Relaxed structures from a DFT study of Al(C2H5)3 adsorbed on Al/Co-terminated CoAl(110) precovered with 2.2 CH2CHCH2 per nm²

They can include metastable forms and reference structures, such as a clean host or a free molecule. Learned potentials proposed many of the starting structures, and made any amorphous part.

A slab (Al33C12Co32H25), relaxed in rev-vdW-DF2 with the first 32 atoms held:
102
Lattice="9.8332 0 0 -3.2777 9.2708 0 0 0 25" pbc="T T F"
Al 0 0 6
Co 2.458 0 6
Al 4.917 0 6
Co 7.375 0 6
Co -0.819 2.318 6
Al 1.639 2.318 6
Co 4.097 2.318 6
Al 6.555 2.318 6
Al -1.639 4.635 6
Co 0.819 4.635 6
Al 3.278 4.635 6
Co 5.736 4.635 6
Co -2.458 6.953 6
Al 0 6.953 6
Co 2.458 6.953 6
Al 4.917 6.953 6
Co 0.819 1.159 8.007
Al 3.278 1.159 8.007
Co 5.736 1.159 8.007
Al 8.194 1.159 8.007
Al 0 3.477 8.007
Co 2.458 3.477 8.007
Al 4.917 3.477 8.007
Co 7.375 3.477 8.007
Co -0.819 5.794 8.007
Al 1.639 5.794 8.007
Co 4.097 5.794 8.007
Al 6.555 5.794 8.007
Al -1.639 8.112 8.007
Co 0.819 8.112 8.007
Al 3.278 8.112 8.007
Co 5.736 8.112 8.007
Al 0.004 0.016 10.022
Co -0.814 2.324 9.974
Al 1.633 2.301 10.048
Co 4.081 2.313 10.017
Al 6.546 2.323 9.991
Co 0.838 4.621 10.011
Al 8.188 4.649 10.005
Co 5.723 4.657 9.987
Co -2.448 6.955 9.99
Co 2.461 6.95 10.001
Al 4.922 6.952 10.037
Co -0.826 9.266 10.018
Al 1.64 9.255 10.035
Co 4.098 9.266 9.972
Al 3.294 4.629 10.055
Al 0.004 6.95 10.051
Co 5.759 1.163 11.944
Co 7.356 3.493 11.897
Al 3.308 1.099 12.042
Al 8.182 1.176 11.977
Al -0.048 3.495 12.001
Al 4.915 3.492 12.028
Al 1.714 5.763 11.988
Al -1.685 8.133 12.035
Al 3.315 8.117 12.035
Co 5.756 8.166 11.971
Co 0.796 1.197 12.145
Co 2.445 3.387 12.098
Co -0.814 5.782 12.052
Co 4.143 5.828 12.117
Al 6.571 5.827 12.085
Co 0.826 8.068 12.127
H 6.147 1.123 13.911
C 0.616 6.778 13.949
C 0.689 2.161 14.02
C 3.126 2.779 13.954
C 1.76 3.21 13.998
C -0.575 5.924 14.041
C 0.642 8.204 14.145
H 3.307 1.718 14.21
C 4.107 5.925 14.162
H 1.564 6.274 14.209
Al 6.156 9.139 14.179
H -0.277 2.612 14.32
H 3.878 3.408 14.437
H 1.548 4.144 14.535
H -0.396 4.963 14.539
H 3.247 5.318 14.494
H -1.443 6.407 14.496
H 3.874 6.956 14.482
H -0.276 8.652 14.541
H 7.047 2.522 14.564
H 1.545 8.618 14.603
H 5.64 4.434 14.721
H 6.214 6.1 14.748
H 0.946 1.446 14.829
C 6.696 1.509 14.826
C 5.335 5.468 14.957
C 7.828 0.584 15.235
H 5.91 1.616 15.597
H -1.931 7.661 15.602
H 4.124 8.894 15.591
C -2.672 8.444 15.806
H 5.154 5.518 16.048
H 8.324 1.018 16.124
H 6.342 7.921 16.337
H 2.151 0.643 16.366
C 1.239 0.181 16.782
H 0.554 1.004 17.044
H -1.74 8.971 17.729

A slab (Al33C12Co32H25), relaxed in rev-vdW-DF2 with the first 32 atoms held:
102
Lattice="9.8332 0 0 -3.2777 9.2708 0 0 0 25" pbc="T T F"
Al 0 0 6
Co 2.458 0 6
Al 4.917 0 6
Co 7.375 0 6
Co -0.819 2.318 6
Al 1.639 2.318 6
Co 4.097 2.318 6
Al 6.555 2.318 6
Al -1.639 4.635 6
Co 0.819 4.635 6
Al 3.278 4.635 6
Co 5.736 4.635 6
Co -2.458 6.953 6
Al 0 6.953 6
Co 2.458 6.953 6
Al 4.917 6.953 6
Co 0.819 1.159 8.007
Al 3.278 1.159 8.007
Co 5.736 1.159 8.007
Al 8.194 1.159 8.007
Al 0 3.477 8.007
Co 2.458 3.477 8.007
Al 4.917 3.477 8.007
Co 7.375 3.477 8.007
Co -0.819 5.794 8.007
Al 1.639 5.794 8.007
Co 4.097 5.794 8.007
Al 6.555 5.794 8.007
Al -1.639 8.112 8.007
Co 0.819 8.112 8.007
Al 3.278 8.112 8.007
Co 5.736 8.112 8.007
Al 4.911 0.003 10.004
Co 7.367 0 9.999
Al 9.812 0.004 10.033
Al 1.62 2.319 10.004
Co 4.084 2.308 10
Al 6.546 2.301 10.028
Co 8.996 2.326 9.987
Al -1.619 4.649 10.025
Co 0.822 4.643 9.993
Al 3.292 4.617 10.017
Co 5.746 4.627 10.01
Co 2.484 6.947 10.025
Al 4.932 6.943 10.025
Co -2.45 6.977 10.008
Al 0.007 6.959 10.01
Co -0.813 9.258 10.014
Co 5.677 1.089 12.008
Co 0.782 1.203 11.974
Al 3.186 1.178 12.05
Al 4.918 3.438 12.036
Al -0.009 3.486 12.045
Co 2.44 3.453 11.959
Co 7.381 3.462 11.971
Al 1.717 5.756 11.987
Al 6.634 5.776 11.991
Co -0.718 5.89 12.033
Co 5.699 8.036 12.042
Al 3.322 8.111 11.998
Al 8.21 1.154 12.068
Co 4.161 5.719 12.074
Co 0.845 8.117 12.072
Al -1.716 8.196 12.065
C -0.33 7.357 13.726
C 4.369 0.161 13.775
H 7.389 3.269 13.774
C 4.508 7.698 13.851
H 2.382 3.504 14.049
C 4.881 5.205 13.954
C 3.994 6.323 14.009
C 0.975 7.983 13.981
H 5.325 0.621 14.113
H -0.413 6.291 14.056
H 5.577 7.829 14.128
H 3.52 0.743 14.191
H 5.937 5.397 14.208
H -1.174 7.928 14.161
H 4.529 4.283 14.433
H 3.928 8.463 14.393
H 3.04 6.167 14.523
Al 0.534 1.683 14.58
H 1.736 7.445 14.55
C 1.719 3.325 14.947
C 7.704 3.321 14.877
H 1.077 4.229 14.995
H 8.275 4.255 14.995
H 7.837 1.197 15.221
C 8.487 2.092 15.275
H -2.587 8.44 15.339
H 6.734 3.437 15.395
H 2.179 0 15.785
C 1.08 0.117 15.761
H 3.295 2.387 16.157
C 2.602 3.245 16.201
H 8.735 2.197 16.351
H 3.212 4.15 16.373
H 1.986 3.103 17.103
C 0.577 0.219 17.214
H 9.312 0.166 17.265
H 0.874 1.167 17.689
H -2.308 8.677 17.849

A slab (Al33C12Co32H25), relaxed in rev-vdW-DF2 with the first 32 atoms held:
102
Lattice="9.8332 0 0 -3.2777 9.2708 0 0 0 25" pbc="T T F"
Al 0 0 6
Co 2.458 0 6
Al 4.917 0 6
Co 7.375 0 6
Co -0.819 2.318 6
Al 1.639 2.318 6
Co 4.097 2.318 6
Al 6.555 2.318 6
Al -1.639 4.635 6
Co 0.819 4.635 6
Al 3.278 4.635 6
Co 5.736 4.635 6
Co -2.458 6.953 6
Al 0 6.953 6
Co 2.458 6.953 6
Al 4.917 6.953 6
Co 0.819 1.159 8.007
Al 3.278 1.159 8.007
Co 5.736 1.159 8.007
Al 8.194 1.159 8.007
Al 0 3.477 8.007
Co 2.458 3.477 8.007
Al 4.917 3.477 8.007
Co 7.375 3.477 8.007
Co -0.819 5.794 8.007
Al 1.639 5.794 8.007
Co 4.097 5.794 8.007
Al 6.555 5.794 8.007
Al -1.639 8.112 8.007
Co 0.819 8.112 8.007
Al 3.278 8.112 8.007
Co 5.736 8.112 8.007
Co 2.47 0 10.006
Al 4.911 0.002 10.026
Al 9.828 0.009 10.047
Al 1.633 2.315 10.011
Co 4.093 2.311 9.992
Al 6.556 2.313 10.016
Co 9.002 2.318 10.004
Al -1.635 4.631 10.032
Co 0.805 4.641 9.988
Al 3.281 4.625 10.021
Co 5.726 4.636 10.01
Al 4.92 6.944 10.032
Co -2.455 6.959 9.978
Al -0.002 6.963 10.03
Co 2.462 6.95 9.996
Co 4.117 9.265 9.993
Co 5.745 1.164 11.93
Co 2.439 3.449 11.93
Co 0.828 1.209 11.993
Co 7.351 3.465 11.979
Al 1.666 5.767 11.978
Al 6.629 5.786 12.004
Co -0.794 5.852 12.032
Al 3.254 8.133 11.987
Al -1.707 8.171 12.028
Al 3.266 1.144 12.141
Al 8.235 1.139 12.146
Al -0.011 3.482 12.094
Al 4.893 3.473 12.078
Co 4.089 5.793 12.094
Co 5.694 8.026 12.051
Co 0.829 8.095 12.096
H 7.442 3.426 13.874
C 0.616 6.982 13.948
C -0.69 6.309 14.001
C 4.297 6.681 13.992
C 5.592 7.376 13.981
C 4.194 5.256 14.083
C 0.811 8.396 14.111
H 1.468 6.337 14.236
H 3.44 7.277 14.344
H 5.089 4.727 14.438
H 6.395 6.729 14.379
H -1.474 6.961 14.411
H 3.271 4.826 14.481
H -0.69 5.36 14.549
H 5.607 8.328 14.527
H 1.77 8.734 14.517
H -0.028 8.968 14.517
H 7.409 0.87 14.613
Al 0.242 1.585 14.614
H 0.901 4.192 14.573
C 7.385 3.007 14.933
H 2.196 3.089 14.998
C 8.062 1.651 15.051
H 6.311 2.997 15.183
C 1.128 3.311 15.199
H -1.982 8.496 15.253
H 7.879 3.775 15.549
C 1.083 0.165 15.782
H 2.075 0.571 16.063
H 8.119 1.386 16.126
C 0.936 3.658 16.683
H 5.899 8.609 16.842
H -0.118 3.876 16.922
H 1.523 4.541 16.996
C -2.974 9.101 17.066
H 1.245 2.824 17.332
H 0.069 0.731 17.655
H -2.411 8.422 17.729

A slab (Al33C12Co32H25), relaxed in rev-vdW-DF2 with the first 32 atoms held:
102
Lattice="9.8332 0 0 -3.2777 9.2708 0 0 0 25" pbc="T T F"
Al 0 0 6
Co 2.458 0 6
Al 4.917 0 6
Co 7.375 0 6
Co -0.819 2.318 6
Al 1.639 2.318 6
Co 4.097 2.318 6
Al 6.555 2.318 6
Al -1.639 4.635 6
Co 0.819 4.635 6
Al 3.278 4.635 6
Co 5.736 4.635 6
Co -2.458 6.953 6
Al 0 6.953 6
Co 2.458 6.953 6
Al 4.917 6.953 6
Co 0.819 1.159 8.007
Al 3.278 1.159 8.007
Co 5.736 1.159 8.007
Al 8.194 1.159 8.007
Al 0 3.477 8.007
Co 2.458 3.477 8.007
Al 4.917 3.477 8.007
Co 7.375 3.477 8.007
Co -0.819 5.794 8.007
Al 1.639 5.794 8.007
Co 4.097 5.794 8.007
Al 6.555 5.794 8.007
Al -1.639 8.112 8.007
Co 0.819 8.112 8.007
Al 3.278 8.112 8.007
Co 5.736 8.112 8.007
Co 2.47 0 10.006
Al 4.911 0.003 10.025
Al 9.828 0.01 10.047
Al 1.632 2.316 10.011
Co 4.092 2.311 9.992
Al 6.556 2.314 10.016
Co 9.002 2.319 10.004
Al -1.635 4.632 10.032
Co 0.805 4.642 9.989
Al 3.281 4.627 10.023
Co 5.726 4.636 10.01
Al 4.92 6.945 10.033
Co -2.455 6.961 9.978
Al -0.002 6.965 10.03
Co 2.462 6.951 9.997
Co 4.117 9.266 9.993
Co 5.746 1.165 11.93
Co 2.439 3.45 11.931
Co 0.828 1.211 11.994
Co 7.35 3.467 11.979
Al 1.666 5.769 11.98
Al 6.628 5.787 12.002
Co -0.793 5.856 12.031
Al 3.255 8.133 11.987
Al -1.708 8.172 12.028
Al 3.266 1.144 12.14
Al 8.235 1.142 12.146
Al -0.012 3.484 12.095
Al 4.892 3.474 12.078
Co 4.091 5.796 12.096
Co 5.696 8.03 12.052
Co 0.83 8.097 12.094
H 7.442 3.437 13.873
C -0.695 6.338 13.996
C 4.3 6.707 13.992
C 0.616 7.003 13.951
C 5.593 7.404 13.988
C 4.197 5.282 14.09
C 0.812 8.418 14.108
H 1.463 6.356 14.244
H 3.44 7.303 14.337
H 5.092 4.755 14.447
H 6.396 6.758 14.387
H -1.477 6.997 14.399
H 3.274 4.854 14.489
H 5.604 8.355 14.535
H 1.772 8.757 14.514
H -0.027 8.992 14.511
H 7.413 0.882 14.609
Al 0.245 1.605 14.614
H 0.877 4.216 14.557
H -0.706 5.392 14.551
C 7.386 3.018 14.933
H 2.188 3.128 14.97
C 8.064 1.663 15.05
H 6.311 3.007 15.183
C 1.121 3.341 15.184
H -1.973 8.521 15.277
H 7.879 3.787 15.548
C 1.096 0.199 15.792
H 2.09 0.609 16.061
H 8.118 1.396 16.125
C 0.945 3.696 16.669
H -0.109 3.897 16.922
H 5.92 8.656 16.873
H 1.52 4.591 16.966
C -2.955 9.157 17.085
H 1.278 2.872 17.319
H 0.086 0.796 17.659
H -2.387 8.492 17.759

A slab (Al33C12Co32H25), relaxed in rev-vdW-DF2 with the first 32 atoms held:
102
Lattice="9.8332 0 0 -3.2777 9.2708 0 0 0 25" pbc="T T F"
Al 0 0 6
Co 2.458 0 6
Al 4.917 0 6
Co 7.375 0 6
Co -0.819 2.318 6
Al 1.639 2.318 6
Co 4.097 2.318 6
Al 6.555 2.318 6
Al -1.639 4.635 6
Co 0.819 4.635 6
Al 3.278 4.635 6
Co 5.736 4.635 6
Co -2.458 6.953 6
Al 0 6.953 6
Co 2.458 6.953 6
Al 4.917 6.953 6
Co 0.819 1.159 8.007
Al 3.278 1.159 8.007
Co 5.736 1.159 8.007
Al 8.194 1.159 8.007
Al 0 3.477 8.007
Co 2.458 3.477 8.007
Al 4.917 3.477 8.007
Co 7.375 3.477 8.007
Co -0.819 5.794 8.007
Al 1.639 5.794 8.007
Co 4.097 5.794 8.007
Al 6.555 5.794 8.007
Al -1.639 8.112 8.007
Co 0.819 8.112 8.007
Al 3.278 8.112 8.007
Co 5.736 8.112 8.007
Al -0.001 0.007 10.044
Co 2.448 0.014 9.995
Al 4.919 -0.001 10.008
Co -0.819 2.315 9.99
Al 1.641 2.313 10.033
Co 4.092 2.314 9.989
Al 6.541 2.317 10.033
Al -1.639 4.645 10.041
Al 3.28 4.637 10.003
Co 5.748 4.628 9.995
Co 0.81 4.652 9.995
Co -2.455 6.949 9.996
Al 0.003 6.948 10.039
Co 2.453 6.951 9.992
Al 4.904 6.957 10.04
Co 4.109 9.261 10.001
Co 2.468 3.518 11.929
Co 0.83 8.152 11.936
Co 5.701 1.126 11.956
Al 8.133 1.214 12.023
Al 0.036 3.467 11.974
Co 7.39 3.513 12.045
Co 4.057 5.758 11.95
Al 6.484 5.854 12.026
Al -1.599 8.1 11.985
Co 0.781 1.165 12.119
Al 3.252 1.174 12.12
Al 4.909 3.462 12.095
Co -0.867 5.782 12.136
Al 1.612 5.81 12.129
Al 3.28 8.091 12.116
Co 5.762 8.163 12.068
C -0.157 0.554 13.985
C 7.644 3.771 14.019
C -1.83 5.2 13.989
C 6.167 8.375 14.045
C 1.14 1.155 14.131
C -0.493 5.692 14.153
H 8.811 1.167 14.288
H 7.19 5.88 14.293
H 6.627 3.603 14.423
H 1.939 0.505 14.511
H 6.287 1.022 14.522
H 8.389 3.138 14.523
H 0.26 4.978 14.514
H 7.038 7.84 14.461
H 1.194 2.164 14.551
H -0.364 6.688 14.585
H 5.26 8.08 14.589
H 4.908 5.536 14.947
H 3.873 3.276 15.185
H 1.749 8.329 15.382
C 6.218 0.902 15.632
H 4.056 0.514 15.663
C 5 0.013 15.938
H 7.147 0.384 15.933
C 4.451 5.244 15.91
H 3.449 5.706 15.922
C 4.401 3.714 16.056
Al 6.12 2.755 16.339
H -0.466 2.919 16.501
H 5.041 5.72 16.711
H 3.765 3.448 16.926
H 1.657 9.036 17.01
H 7.619 4.603 17.277
C -0.94 2.848 17.494
C 7.514 3.528 17.516
H 8.825 1.775 17.734
H -0.235 3.299 18.212
H 7.115 3.513 18.549

A slab (Al33C12Co32H25), relaxed in rev-vdW-DF2 with the first 32 atoms held:
102
Lattice="9.8332 0 0 -3.2777 9.2708 0 0 0 25" pbc="T T F"
Al 0 0 6
Co 2.458 0 6
Al 4.917 0 6
Co 7.375 0 6
Co -0.819 2.318 6
Al 1.639 2.318 6
Co 4.097 2.318 6
Al 6.555 2.318 6
Al -1.639 4.635 6
Co 0.819 4.635 6
Al 3.278 4.635 6
Co 5.736 4.635 6
Co -2.458 6.953 6
Al 0 6.953 6
Co 2.458 6.953 6
Al 4.917 6.953 6
Co 0.819 1.159 8.007
Al 3.278 1.159 8.007
Co 5.736 1.159 8.007
Al 8.194 1.159 8.007
Al 0 3.477 8.007
Co 2.458 3.477 8.007
Al 4.917 3.477 8.007
Co 7.375 3.477 8.007
Co -0.819 5.794 8.007
Al 1.639 5.794 8.007
Co 4.097 5.794 8.007
Al 6.555 5.794 8.007
Al -1.639 8.112 8.007
Co 0.819 8.112 8.007
Al 3.278 8.112 8.007
Co 5.736 8.112 8.007
Al 0.009 0.01 10.018
Al 4.907 0.003 9.996
Co 7.366 0.011 9.999
Al 1.629 2.338 10.03
Co 4.108 2.328 9.984
Co 9.007 2.314 10.042
Co 0.816 4.629 9.99
Co 5.73 4.63 10.036
Al 8.183 4.606 10.04
Al 3.276 4.657 10.018
Co 7.372 6.933 9.963
Al -0.001 6.959 10.01
Co 2.46 6.968 10.015
Al 4.923 6.962 10.01
Co -0.821 9.269 9.979
Al 6.564 2.313 10.079
Al 3.186 1.244 11.926
Co -0.849 5.758 11.943
Co 5.775 8.128 11.918
Co 5.643 1.077 12.011
Co 0.843 1.173 12.028
Al 4.916 3.443 12.019
Co 2.486 3.621 11.997
Al 6.565 5.804 12.039
Al 1.553 5.851 12.012
Al -1.624 8.06 11.99
Al 3.313 8.092 12.035
Co 0.839 8.179 12.042
Al 8.2 1.131 12.093
Al 0.022 3.484 12.09
Co 4.107 5.854 12.071
Co 7.371 3.445 12.274
H 5.134 0.983 13.732
C 1.557 9.137 13.694
C 2.347 0.721 13.813
C 3.56 3.851 13.829
C 0.126 8.879 13.84
C 4.306 5.113 13.975
C 3.672 6.396 14.014
H 2.483 3.921 14.088
H 1.389 0.335 14.199
Al -1.452 5.051 14.185
C 7.11 3.042 14.344
H 2.616 6.417 14.307
H 6.042 2.782 14.378
H 4.007 3.015 14.394
H 5.308 5.04 14.403
H 2.201 8.594 14.399
H 2.613 1.576 14.455
H 4.255 7.194 14.489
H -0.113 8.05 14.516
H 7.581 0.919 14.606
H 6.447 6.885 14.573
H 8.972 1.977 14.888
C 7.882 1.898 15.02
H 0.706 3.808 15.073
H 7.091 3.879 15.091
C 7.253 6.433 15.184
H -1.852 7.261 15.298
H 1.027 6.409 15.407
C -0.044 4.487 15.518
H 7.679 1.862 16.106
C 0.653 5.696 16.161
H -0.529 3.892 16.313
H 5.935 5.28 16.52
C 6.727 6.046 16.574
H 1.516 5.412 16.789
H -0.042 6.263 16.801
H 6.299 6.905 17.119
H 7.527 5.629 17.207

A slab (Al33C12Co32H25), relaxed in rev-vdW-DF2 with the first 32 atoms held:
102
Lattice="9.8332 0 0 -3.2777 9.2708 0 0 0 30" pbc="T T F"
Al 0 0 6
Co 2.458 0 6
Al 4.917 0 6
Co 7.375 0 6
Co -0.819 2.318 6
Al 1.639 2.318 6
Co 4.097 2.318 6
Al 6.555 2.318 6
Al -1.639 4.635 6
Co 0.819 4.635 6
Al 3.278 4.635 6
Co 5.736 4.635 6
Co -2.458 6.953 6
Al 0 6.953 6
Co 2.458 6.953 6
Al 4.917 6.953 6
Co 0.819 1.159 8.007
Al 3.278 1.159 8.007
Co 5.736 1.159 8.007
Al 8.194 1.159 8.007
Al 0 3.477 8.007
Co 2.458 3.477 8.007
Al 4.917 3.477 8.007
Co 7.375 3.477 8.007
Co -0.819 5.794 8.007
Al 1.639 5.794 8.007
Co 4.097 5.794 8.007
Al 6.555 5.794 8.007
Al -1.639 8.112 8.007
Co 0.819 8.112 8.007
Al 3.278 8.112 8.007
Co 5.736 8.112 8.007
Al -0.002 0.005 10.043
Co 2.449 0.015 9.991
Al 4.919 0.001 10.003
Co -0.818 2.312 9.993
Al 1.643 2.313 10.037
Co 4.093 2.317 9.993
Al 6.542 2.321 10.042
Al -1.641 4.641 10.042
Al 3.281 4.637 10.004
Co 5.749 4.627 10.002
Co 0.81 4.65 9.99
Co -2.457 6.948 9.993
Al 0.005 6.949 10.036
Co 2.455 6.953 9.993
Al 4.903 6.957 10.042
Co 4.11 9.262 10.002
Co 5.69 1.121 11.949
Co 2.47 3.526 11.933
Co 0.831 8.162 11.932
Al 8.12 1.212 12.033
Al 0.044 3.466 11.975
Co 4.051 5.756 11.951
Al 6.482 5.848 12.033
Al -1.595 8.1 11.975
Co 0.775 1.159 12.116
Al 3.246 1.18 12.128
Al 4.916 3.46 12.124
Co 7.4 3.517 12.066
Co -0.86 5.793 12.111
Al 1.608 5.816 12.128
Al 3.278 8.096 12.125
Co 5.763 8.154 12.069
C 9.623 0.481 13.974
C 7.775 3.662 14.046
C 7.98 5.112 13.961
C 6.151 8.301 14.05
C 1.072 1.119 14.128
C -0.569 5.744 14.122
H 8.742 1.076 14.27
H 7.101 5.711 14.254
H 1.882 0.492 14.523
H 8.654 3.141 14.459
H 0.237 5.114 14.521
H 7.037 7.783 14.452
H 1.087 2.126 14.557
H 6.873 3.356 14.589
H -0.553 6.749 14.553
H 5.254 7.981 14.594
H 4.677 5.33 15.52
H 6.183 5.761 16.355
C 5.138 5.445 16.518
H 5.476 3.313 16.775
H 4.624 6.287 17.011
H -1.284 4.686 17.056
H 8.202 2.96 17.183
C 5.053 4.151 17.359
H 3.993 3.894 17.527
C -1.178 3.811 17.716
H -0.098 3.601 17.8
C 7.992 4.045 19.083
Al 6.035 4.34 19.069
H -1.357 4.893 19.602
H 8.187 3.181 19.749
H 4.488 5.798 20.457
C 5.103 4.914 20.712
H 4.358 4.139 20.972
H 6.716 6.019 21.711
C 5.99 5.221 21.929
H 6.574 4.341 22.238
H 5.407 5.546 22.806
